DFT results

formula, space group, system, method, result, lab value
RbH8AlN4, P4/n, -, PBEsol, cell length a 7.146 Å; unit-cell edge length c 5.181 Å; mass per unit volume 2.216 g/cm3; avg. NN distance rNN 1.222 Å, "a = 7.406, c = 5.386 Å"
yttrium nickel fluoride (YNi2F8), I-42m, -, PBE+U, cell length a 4.856 Å; unit-cell edge length c 11.27 Å, -
Y2Ge2Te5, P-3m1, "ordered, space group P-3m1, 29% unlike pairs", rVV10, cell length a 4.365 Å; unit-cell edge length c 17.56 Å; mass per unit volume 5.507 g/cm3; avg. NN distance rNN 3.032 Å, -
Ga2InPSb2, Imm2, +1.6% uniaxial strain parallel to [100], PBEsol, cell length a 4.313 Å; lattice parameter b 4.279 Å; unit-cell edge length c 17.96 Å; mass per unit volume 5.297 g/cm3; avg. NN distance rNN 2.569 Å; shortest bond length from In to its first coordination sphere 2.576 Å, -
zinc hafnium tin oxide (Zn2HfSnO6), R3, -, PBE, cell length a 5.333 Å; unit-cell edge length c 14.37 Å; mass per unit volume 7.371 g/cm3; avg. NN distance rNN 2.018 Å, -
intermetallic TaNb2MoCo8, P3m1, -, PBE, cell length a 4.762 Å; unit-cell edge length c 7.712 Å; mass per unit volume 10.24 g/cm3; avg. NN distance rNN 2.480 Å, -
Pb2ScTaS6, C2/m, -, PBE, cell length a 11.79 Å; lattice parameter b 6.926 Å; unit-cell edge length c 6.969 Å; mass per unit volume 5.979 g/cm3; avg. NN distance rNN 2.555 Å, -
hafnium zirconium selenide (Hf2ZrSe6), P-3m1, (0001)-plane biaxial strain: -3%, PBE+D3(BJ), cell length a 3.613 Å; unit-cell edge length c 18.39 Å; mass per unit volume 7.365 g/cm3; avg. NN distance rNN 2.654 Å; shortest bond length from Se to its first coordination sphere 2.649 Å; maximum first-shell Se–neighbour separation r_max 2.662 Å, -
PdNi3SiGe3, Pm, +3.6% uniaxial strain along [100], LDA, cell length a 5.522 Å; lattice parameter b 3.330 Å; unit-cell edge length c 5.782 Å; mass per unit volume 8.254 g/cm3; avg. NN distance rNN 2.336 Å; shortest bond length from Ni to its first coordination sphere 2.277 Å, -
Zn3Mg3S5Se, P3m1, -0.75% uniaxial strain parallel to [11-20], r²SCAN, cell length a 3.937 Å; unit-cell edge length c 19.33 Å; mass per unit volume 3.271 g/cm3; avg. NN distance rNN 2.385 Å; shortest bond length from S to its first coordination sphere 2.331 Å; maximum first-shell S–neighbour separation r_max 2.452 Å, -
indium bismuth sulfide (InBiS2), P3m1, -, rev-vdW-DF2, cell length a 4.623 Å; unit-cell edge length c 7.947 Å; mass per unit volume 4.380 g/cm3; avg. NN distance rNN 2.689 Å; shortest bond length from S to its first coordination sphere 2.538 Å; maximum first-shell S–neighbour separation r_max 2.748 Å, -
Co3NiCu4, C2, +0.5% biaxial strain in the (100) plane, PBEsol, cell length a 4.980 Å; lattice parameter b 9.945 Å; unit-cell edge length c 4.331 Å; mass per unit volume 9.309 g/cm3; avg. NN distance rNN 2.463 Å; shortest bond length from Ni to its first coordination sphere 2.449 Å, -
SnSi4C5, P3m1, (0001)-plane biaxial strain: +1.5%, PBEsol, cell length a 3.223 Å; unit-cell edge length c 13.01 Å; mass per unit volume 4.130 g/cm3; avg. NN distance rNN 1.907 Å; shortest bond length from Si to its first coordination sphere 1.848 Å; maximum first-shell Si–neighbour separation r_max 1.957 Å, -
cadmium mercury telluride (CdHgTe2), P-4m2, -, PBE, cell length a 4.688 Å; unit-cell edge length c 6.608 Å; mass per unit volume 6.496 g/cm3; avg. NN distance rNN 2.863 Å, -
Ga6SbBi5, Cm, -, PBEsol, cell length a 14.74 Å; lattice parameter b 4.456 Å; unit-cell edge length c 12.57 Å; mass per unit volume 7.050 g/cm3; avg. NN distance rNN 2.709 Å; β (conventional cell) 115.2 deg, -
Fe5Pt3Ni2, P4/mmm, at 2.5 GPa, PBEsol, cell length a 2.617 Å; unit-cell edge length c 17.93 Å; mass per unit volume 13.28 g/cm3; avg. NN distance rNN 2.532 Å; shortest bond length from Fe to its first coordination sphere 2.475 Å; maximum first-shell Fe–neighbour separation r_max 2.647 Å, -
tungsten titanium oxide (WTiO4), Pmmm, (100)-plane biaxial strain: +1.5%, r²SCAN, cell length a 2.822 Å; lattice parameter b 6.860 Å; unit-cell edge length c 6.876 Å; mass per unit volume 7.378 g/cm3; avg. NN distance rNN 1.979 Å; shortest bond length from W to its first coordination sphere 1.960 Å, -
Hf2TiSe6, -, "sheet, +1% uniaxial strain along a shortest lattice vector", r²SCAN, cell length a 3.745 Å; lattice parameter b 19.20 Å; avg. NN distance rNN 2.614 Å; distance between the outermost atomic planes 3.135 Å; shortest bond length from Hf to its first coordination sphere 2.639 Å; maximum first-shell Hf–neighbour separation r_max 2.681 Å, -
intermetallic AuCuSn2, R3, (0001)-plane biaxial strain: -1%, r²SCAN, cell length a 7.327 Å; unit-cell edge length c 15.95 Å; mass per unit volume 10.04 g/cm3; avg. NN distance rNN 2.653 Å; shortest bond length from Cu to its first coordination sphere 2.543 Å; maximum first-shell Cu–neighbour separation r_max 2.868 Å, -
lithium tantalum niobium oxide (Li2TaNbO6), I4mm, -, PBEsol, cell length a 5.521 Å; unit-cell edge length c 8.071 Å; mass per unit volume 5.181 g/cm3; avg. NN distance rNN 1.930 Å; shortest bond length from Li to its first coordination sphere 2.090 Å; maximum first-shell Li–neighbour separation r_max 2.090 Å, -
copper indium oxide (CuInO3), R3m, -0.8% uniaxial strain parallel to [0001], PBEsol, cell length a 3.410 Å; unit-cell edge length c 16.83 Å; mass per unit volume 6.652 g/cm3; avg. NN distance rNN 1.936 Å; shortest bond length from In to its first coordination sphere 2.154 Å; maximum first-shell In–neighbour separation r_max 2.224 Å, -
W8CoNiSi2, P422, -4.5% biaxial strain in the (001) plane, PBEsol, cell length a 5.640 Å; unit-cell edge length c 5.040 Å; mass per unit volume 17.03 g/cm3; avg. NN distance rNN 2.449 Å; shortest bond length from Co to its first coordination sphere 2.443 Å; maximum first-shell Co–neighbour separation r_max 2.520 Å, -
Ge3Si3N8, R3, -0.5% uniaxial strain parallel to [0001], PBE, cell length a 9.449 Å; unit-cell edge length c 5.766 Å; mass per unit volume 4.628 g/cm3; avg. NN distance rNN 1.773 Å; shortest bond length from Si to its first coordination sphere 1.739 Å; maximum first-shell Si–neighbour separation r_max 1.800 Å, -
MgZnTe2, P3m1, +2.4% biaxial strain in the (0001) plane, PBEsol, cell length a 4.500 Å; unit-cell edge length c 21.54 Å; mass per unit volume 4.548 g/cm3; avg. NN distance rNN 2.698 Å; shortest bond length from Mg to its first coordination sphere 2.767 Å; maximum first-shell Mg–neighbour separation r_max 2.799 Å, -